{"compound": "HfTaMn", "space_group": "Imma", "method": "r²SCAN", "dNN(Ta–Mn) [Å]": 2.61, "dNN(Hf–Mn) [Å]": 2.95}
{"compound": "K4Sm3NpS8", "space_group": "R-3m", "method": "r2SCAN+rVV10", "dNN(Sm–S) [Å]": 2.81, "dNN(Np–S) [Å]": 2.83, "dNN(K–S) [Å]": 3.18}
{"compound": "Y2ScIn3", "space_group": "P4/mmm", "method": "r²SCAN", "dNN(Sc–In) [Å]": 3.09, "dNN(Y–In) [Å]": 3.25}
{"compound": "C16H12Br2N4O", "space_group": "Fdd2", "method": "r2SCAN+rVV10", "dNN(H–O) [Å]": 0.98, "dNN(C–H) [Å]": 1.08, "dNN(C–N) [Å]": 1.31, "shortest C–C distance [Å]": 1.38, "dNN(C–Br) [Å]": 1.90}
{"compound": "MgGaAl3", "space_group": "P2_1/m", "method": "r²SCAN", "dNN(Ga–Al) [Å]": 2.59, "dNN(Mg–Ga) [Å]": 2.84}
{"compound": "Na2BaThTe4", "space_group": "P2/m", "method": "r2SCAN+rVV10", "dNN(Th–Te) [Å]": 3.11, "dNN(Na–Te) [Å]": 3.18, "dNN(Ba–Te) [Å]": 3.40}
{"compound": "Na3Tl3CaCl8", "space_group": "R-3m", "method": "r2SCAN+rVV10", "dNN(Ca–Cl) [Å]": 2.73, "dNN(Na–Cl) [Å]": 2.80, "dNN(Tl–Cl) [Å]": 3.17}
{"compound": "NiSbAs", "space_group": "Pmn21", "method": "r²SCAN", "dNN(Ni–As) [Å]": 2.37, "dNN(Ni–Sb) [Å]": 2.52}